Calculated properties

r2SCAN-D4/SMD//B3LYP-D4 run on Si(OH)3-NHSi(OH)3 + 2 HF reaction in water (Si–N cleavage, silicon nitride cluster model), associative mechanism, 3 additional explicit waters, preformed etchant complex at 1 mol/L (remark: this method missed its lab check; the change with temperature is unreliable; ωB97M-V's Si-N barriers are far below those from measured etch rates) finished: log₁₀(k_TST/s⁻¹) per bond (80 °C, [preassociated etchant] = 1 M) = 7.8
ωB97M-V/C-PCM//B3LYP-D4 run on aqueous cleavage of the Si-O bond of Si-OH at a corner of the cube Si8O12, whose other corners bear H (a cluster model of SiO2) by OH⁻, 1 M etchant, 3 more waters treated explicitly, associative channel (remark: this method missed its lab check; the change with temperature is unreliable) finished: log10 of the pseudo-first-order Eyring rate constant per bond in s⁻¹ at 80 °C and 1 mol/L etchant = 3.2
r2SCAN-D4/SMD//B3LYP-D4 run on breaking of the silicon–germanium bond of Si(GeH3)2(OH)-GeH3, a cluster mimicking SiGe, by the F⁻ anion with the NH4⁺ cation in water, associative mechanism, 3 additional explicit waters, preformed etchant complex at 1 mol/L (remark: this method missed its lab check; the change with temperature is unreliable; ωB97M-V's barriers for Ge and SiGe are far above those from measured etch rates) finished: log₁₀(k_TST/s⁻¹) per bond (80 °C, [preassociated etchant] = 1 M) = 4.1
LC-ωPBE-D3(BJ)/SMD//B3LYP-D4 run on reaction of aqueous HF2⁻ with Si(OSiH3)2(SiH3)-H (a cluster model of the native oxide on silicon) that breaks the Si-H bond, 1 M etchant, 3 more waters treated explicitly, associative channel (remark: this method missed its lab check; the change with temperature is unreliable) finished: log10 of the pseudo-first-order Eyring rate constant per bond in s⁻¹ at 80 °C and 1 mol/L etchant = 1.7
PBE0-D3(BJ)/SMD//B3LYP-D4 run on wet-etch step in which HF in water breaks the In-P bond of the InP cluster model In(OH)2(H2O)-PH2, no extra explicit waters, [etchant] = 1 mol/L, route where the incoming group first coordinates the metal (remark: this method missed its lab check; the change with temperature is unreliable; the metal has fewer neighbors than in many solids, so may react far more easily than its film; the metal may hold too few waters; ωB97M-V's barriers on metals are below measured ones) finished: log10 of the pseudo-first-order Eyring rate constant per bond in s⁻¹ at 80 °C and 1 mol/L etchant = -1.0
PBE0-D3(BJ)/SMD//B3LYP-D4 run on aqueous-phase peracetic acid oxidation of the Si-Ge bond in a Si(OH)2F-GeH3 cluster representing SiGe, 3 extra explicit H2O, [etchant] = 1 M, multistep oxidation pathway (remark: this method missed its lab check; the change with temperature is unreliable; ωB97M-V's barriers for Ge and SiGe are far above those from measured etch rates) finished: log10 of the pseudo-first-order Eyring rate constant per bond in s⁻¹ at 80 °C and 1 mol/L etchant = 3.1
r2SCAN-D4/SMD//B3LYP-D4 run on rupture of the Si–Si bond in SiH(OH)2-SiH3 (a cluster representing silicon) on acid hydrolysis with H3O⁺ in aqueous medium, adduct-free direct pathway, 1 M etchant, 3 added explicit waters (remark: this method missed its lab check; the change with temperature is unreliable; probably too high, as the hydronium must stay beside the bond) finished: log10 of the pseudo-first-order Eyring rate constant per bond in s⁻¹ at 80 °C and 1 mol/L etchant = -8.9, log10 of the pseudo-first-order Eyring rate constant per bond in s⁻¹ at 160 °C and 1 mol/L etchant = -6.7
LC-ωPBE-D3(BJ)/SMD//B3LYP-D4 run on H3PO4-assisted hydrolysis of the Si–O bond in SiF3-OHf(OH)3 (hafnium silicate cluster model) in aqueous solution, 1 M etchant, 3 more waters treated explicitly, associative channel (remark: this method missed its lab check; the change with temperature is unreliable; the metal has fewer neighbors than in many solids, so may react far more easily than its film; the metal may hold too few waters; forms with a further bridge, which can be much lower, were left out) finished: log10 of the pseudo-first-order Eyring rate constant per bond in s⁻¹ at 80 °C and 1 mol/L etchant = 4.8, log10 of the pseudo-first-order Eyring rate constant per bond in s⁻¹ at 160 °C and 1 mol/L etchant = 6.0
ωB97M-V/C-PCM//B3LYP-D4 run on aqueous H2SO5 oxidation of Si–H in Si(OSiH3)3-H, a native-oxide-on-silicon cluster model, stepwise oxidation mechanism, with 3 additional explicit waters, etchant as a preformed complex at 1 M (remark: this method missed its lab check; the change with temperature is unreliable) finished: log₁₀(k_TST/s⁻¹) per bond (80 °C, [preassociated etchant] = 1 M) = -8.8, log₁₀(k_TST/s⁻¹) per bond (130 °C, [preassociated etchant] = 1 M) = -7.4
ωB97M-V/C-PCM//B3LYP-D4 run on aqueous Si(OSiH3)F2-OSiH3 + HF2⁻ reaction (Si–O cleavage, SiO2 cluster model), etchant 1 mol dm⁻³, 1 additional explicit solvent water, associative mechanism (remark: this method missed its lab check; the change with temperature is unreliable; with so few waters the barrier may be far off) finished: log10 of the pseudo-first-order Eyring rate constant per bond in s⁻¹ at 80 °C and 1 mol/L etchant = 5.5
ωB97M-V/C-PCM//B3LYP-D4 run on rupture of the B–O bond of BF2-OSi(OH)3 (a molecular model of borosilicate glass) by the H2F3⁻ anion in water, 1 M etchant, 3 more waters treated explicitly, associative channel (remark: this method missed its lab check; the change with temperature is unreliable) finished: log10 of the pseudo-first-order Eyring rate constant per bond in s⁻¹ at 80 °C and 1 mol/L etchant = 1.0
PBE0-D3(BJ)/SMD//B3LYP-D4 run on the aqueous cleavage of the Si-O bond of SiF3-OSi(OH)3 (a cluster model of SiO2) by H3PO4 with H3O⁺, 3 further explicit waters, etchant at 1 mol/L, its parts already together, associative path (remark: this method missed its lab check; the change with temperature is unreliable) finished: log₁₀(k_TST/s⁻¹) per bond (80 °C, [preassociated etchant] = 1 M) = 1.8, log₁₀(k_TST/s⁻¹) per bond (160 °C, [preassociated etchant] = 1 M) = 1.6
LC-ωPBE-D3(BJ)/SMD//B3LYP-D4 run on the aqueous cleavage of the Si-Si bond of SiH(OSiH3)(SiH3)-SiH3 (a cluster model of silicon's native oxide) by acid hydrolysis with H3O⁺, 3 further explicit waters, etchant at 1 mol/L, direct path with no adduct (remark: this method missed its lab check; the change with temperature is unreliable; probably too high, as the hydronium must stay beside the bond) finished: log10 of the pseudo-first-order Eyring rate constant per bond in s⁻¹ at 80 °C and 1 mol/L etchant = -14.4, log10 of the pseudo-first-order Eyring rate constant per bond in s⁻¹ at 160 °C and 1 mol/L etchant = -11.3
LC-ωPBE-D3(BJ)/SMD//B3LYP-D4 run on the aqueous cleavage of the Si-O bond of SiF3-OPO(OH)2 (a cluster model of phosphosilicate glass) by water (helped by H3PO4), 3 further explicit waters, etchant at 1 mol/L, associative path (remark: this method missed its lab check; the change with temperature is unreliable) finished: log10 of the pseudo-first-order Eyring rate constant per bond in s⁻¹ at 80 °C and 1 mol/L etchant = 5.7, log10 of the pseudo-first-order Eyring rate constant per bond in s⁻¹ at 160 °C and 1 mol/L etchant = 6.9
ωB97M-V/C-PCM//B3LYP-D4 run on Si–Ge bond oxidation by aqueous H2O2/NH3 in the Si(GeH3)2(OH)-GeH3 cluster model of SiGe, stepwise oxidation mechanism, with 3 additional explicit waters, etchant as a preformed complex at 1 M (remark: this method missed its lab check; the change with temperature is unreliable; ωB97M-V's barriers for Ge and SiGe are far above those from measured etch rates) finished: log₁₀(k_TST/s⁻¹) per bond (80 °C, [preassociated etchant] = 1 M) = 0.3
r2SCAN-D4/SMD//B3LYP-D4 run on the aqueous cleavage of the Si-N bond of Si(NHSiH3)F2-NHSiH3 (a cluster model of silicon nitride) by H2PO4⁻, 3 further explicit waters, etchant at 1 mol/L, associative path (remark: this method missed its lab check; the change with temperature is unreliable; ωB97M-V's Si-N barriers are far below those from measured etch rates) finished: log10 of the pseudo-first-order Eyring rate constant per bond in s⁻¹ at 80 °C and 1 mol/L etchant = 6.0, log10 of the pseudo-first-order Eyring rate constant per bond in s⁻¹ at 160 °C and 1 mol/L etchant = 5.4
PBE0-D3(BJ)/SMD//B3LYP-D4 run on Si-N bond breaking by H2O (aqueous, Si3N4 cluster model SiF3-N(SiH3)2), +4 explicit H2O, pure H2O, associative (remark: this method missed its lab check; the change with temperature is unreliable; ωB97M-V's Si-N barriers are far below those from measured etch rates) finished: decadic logarithm of the Eyring–Polanyi rate per bond in s⁻¹ at 80 °C in neat water = 6.4, decadic logarithm of the Eyring–Polanyi rate per bond in s⁻¹ at 160 °C in neat water = 5.9
ωB97M-V/C-PCM//B3LYP-D4 run on aqueous cleavage of the Si-Si bond of SiH(OH)-SiH2 in the ring SiH(OH)(SiH2)5 (a cluster model of amorphous silicon) by water, model with 3 extra explicit waters, reacting directly in pure water without forming an adduct (remark: this method missed its lab check; the change with temperature is unreliable) finished: decadic logarithm of the Eyring–Polanyi rate per bond in s⁻¹ at 80 °C in neat water = -3.6, decadic logarithm of the Eyring–Polanyi rate per bond in s⁻¹ at 160 °C in neat water = -2.3
PBE0-D3(BJ)/SMD//B3LYP-D4 run on aqueous-phase Si–O bond cleavage by H2O in a Si(CH3)3-OH cluster model of low-k organosilicate glass, model with 3 extra explicit waters, reacting directly in pure water without forming an adduct (remark: this method missed its lab check; the change with temperature is unreliable) finished: decadic logarithm of the Eyring–Polanyi rate per bond in s⁻¹ at 80 °C in neat water = -11.3, decadic logarithm of the Eyring–Polanyi rate per bond in s⁻¹ at 160 °C in neat water = -8.4
PBE0-D3(BJ)/SMD//B3LYP-D4 run on Si(NHSiH3)(OH)2-NHSiH3 + 2 HF reaction in water (Si–N cleavage, silicon nitride cluster model), associative mechanism, 3 additional explicit waters, preformed etchant complex at 1 mol/L (remark: this method missed its lab check; the change with temperature is unreliable; ωB97M-V's Si-N barriers are far below those from measured etch rates) finished: log₁₀(k_TST/s⁻¹) per bond (80 °C, [preassociated etchant] = 1 M) = 4.0
LC-ωPBE-D3(BJ)/SMD//B3LYP-D4 run on aqueous NbO(OH)2-ONbO(OH)2 + OH⁻ reaction (Nb–O cleavage, Nb2O5 cluster model), explicit solvation by 3 extra waters, 1 molar etchant, hydrolytic mechanism (remark: this method missed its lab check; the change with temperature is unreliable; rough, as its top isn't a saddle; the metal has fewer neighbors than in many solids, so may react far more easily than its film; the metal may hold too few waters; ωB97M-V's barriers on metals are below measured ones; forms with a further bridge, which can be much lower, were left out) finished: log10 of the pseudo-first-order Eyring rate constant per bond in s⁻¹ at 80 °C and 1 mol/L etchant = 9.1
LC-ωPBE-D3(BJ)/SMD//B3LYP-D4 run on the aqueous cleavage of the Si-C bond of Si(OH)3-CH3 (a cluster model of a low-k organosilicate) by HF2⁻, no further explicit waters, etchant at 1 mol/L, associative path (remark: this method missed its lab check; the change with temperature is unreliable; B3LYP-D4 and ωB97M-V disagree, so the saddle may be misplaced; with so few waters the barrier may be far off) finished: log10 of the pseudo-first-order Eyring rate constant per bond in s⁻¹ at 80 °C and 1 mol/L etchant = -10.4
PBE0-D3(BJ)/SMD//B3LYP-D4 run on Zr–N bond cleavage in ZrF3-NH2 (a cluster model of the oxidized zirconium nitride surface) by F⁻ in aqueous solution, extra explicit waters: 3, etchant: 1 M, path: new group binds to the metal first (remark: this method missed its lab check; the change with temperature is unreliable; the metal has fewer neighbors than in many solids, so may react far more easily than its film; the metal may hold too few waters; ωB97M-V's barriers on metals are below measured ones) finished: log10 of the pseudo-first-order Eyring rate constant per bond in s⁻¹ at 80 °C and 1 mol/L etchant = 5.1
r2SCAN-D4/SMD//B3LYP-D4 run on acid hydrolysis of the Ga–N bond in the GaN cluster model Ga(OH)2(H2O)-NH2 by aqueous H3O⁺, explicit solvation by 3 extra waters, 1 molar etchant, hydrolytic mechanism (remark: this method missed its lab check; the change with temperature is unreliable; the metal has fewer neighbors than in many solids, so may react far more easily than its film; the metal may hold too few waters; ωB97M-V's barriers on metals are below measured ones) finished: log10 of the pseudo-first-order Eyring rate constant per bond in s⁻¹ at 80 °C and 1 mol/L etchant = 5.3